| Compound | Space group | Theory | Remark | net spin moment [μB per atom] |
|---|---|---|---|---|
| Cu5CsSe3 | Pmma | r2SCAN | - | 0.0 |
| BiNaK2Br6 | P2_1/c | r2SCAN | - | 0.0 |
| CuSr | Pnma | r2SCAN | - | 0.0 |
| Ni2MgTb2 | P4/mbm | r2SCAN | 4f moments left out | 0.0 |
| O3-sodium chromite | R-3m | r²SCAN+U | - | 0.0 |
| BaFe2Al9H2 | Cmmm | r2SCAN | - | 0.0 |
| NaZnAsO4 | P63 | HSE06+D3 | - | 0.0 |
| Sn2OSe | Pnma | r2SCAN | - | 0.0 |
| PtIn2 | Fm-3m | r²SCAN+rVV10 | - | 0.0 |
| CdPtBa | Pnma | r2SCAN | - | 0.0 |
| NH4K3I4 | I-43m | r²SCAN+rVV10 | - | 0.0 |
| LaPtSb | F-43m | r2SCAN | - | 0.0 |
| LaKTe2 | R-3m | r²SCAN+rVV10 | - | 0.0 |
| Ga3Rh3Ge4 | Im-3m | r2SCAN | - | 0.0 |
| NbTe2I2 | C2/m | vdW-DF-cx | - | 0.0 |
| Al6Cu4ScSi2H | Imm2 | r2SCAN | - | 0.0 |